DFT results

Compound	Space group	Method	Result
Fr2Mn3Cl8	C2/m	HSE	maximum absolute local magnetic moment on Mn (atomic-sphere integration) 4.50 μ_B
Li2Cu2IrO6	C2/m	r²SCAN	NN Cu–O separation 1.93 Å; NN Ir–O separation 1.93 Å; NN Li–O separation 2.05 Å
K3PO3S	P2_1/m	r²SCAN	hull distance 0.0 meV per atom; atomization energy per atom 4.30 eV/atom; ρ_calc 2.46 g/cm³
LaPtCu	P6_3/mmc	r²SCAN	elastic constant C11 144 GPa; elastic constant C12 122 GPa; elastic constant C13 68.8 GPa; elastic constant C33 101 GPa; elastic constant C44 21.5 GPa
Bi6AsO12	R-3	r²SCAN	6s-projected electron count per Bi site in the occupied bands 1.7; centre of gravity of the occupied Bi 6s states with respect to the Fermi energy -8.14 eV; 6p-projected electron count per Bi site in the occupied bands 1.3; centre of gravity of the occupied Bi 6p states with respect to the Fermi energy -3.79 eV; 4s-projected electron count per As site in the occupied bands 0.7; centre of gravity of the occupied As 4s states with respect to the Fermi energy -9.41 eV
Ag2PdO2	Immm	r²SCAN shifted to the HSE06 gap	n∞ 2.86; high-frequency dielectric constant ε∞ 8.19; refractive index n (λ = 589 nm) 3.26; long-wavelength refractive-index anisotropy 0.176; birefringence at 589 nm 0.293; threshold energy for direct absorption of 1 per micrometer 2.42 eV
InCrSn2Cl8	P-1	r²SCAN+U+rVV10 shifted to the HSE06 gap	refractive index for 589 nm light polarised at an angle of 40° to the a-axis 2.13; n at 589 nm along the indicatrix axis 43° from the crystallographic c axis 2.19; n at 589 nm along the indicatrix axis 47° from the crystallographic c axis 2.27
NbVCl6	P-31m	r²SCAN+SOC	μ_orb of Nb (spins ∥ c) -0.003 μ_B; μ_orb of V (spins ∥ c) -0.026 μ_B; Nb orbital moment for magnetization along [1 −1 0] -0.048 μ_B; V orbital moment for magnetization along [1 −1 0] -0.018 μ_B
Sr2Au3Bi	Fmmm	r²SCAN	real part of the relative permittivity at 633 nm -3.3; imaginary relative permittivity (2nk) at 633 nm 13
LuNiGe2	Immm	r²SCAN	C_abs/V of a small sphere in water (400–700 nm) 13 μm²/μm³; C_abs/V of a small sphere in water (700–1350 nm) 5.7 μm²/μm³
C10H8O4	P-1	r²SCAN+rVV10	NN H–O separation 0.99 Å; NN C–H separation 1.08 Å; NN C–O separation 1.24 Å; shortest C–C distance 1.37 Å
Fe2PtCu	Cmmm	r²SCAN	Fe-projected spin moment magnitude from a calculation with spin-orbit coupling 3.10 μ_B; Pt-projected spin moment magnitude from a calculation with spin-orbit coupling 0.38 μ_B; total spin mag. moment incl. SO coupling 6.40 μB per formula unit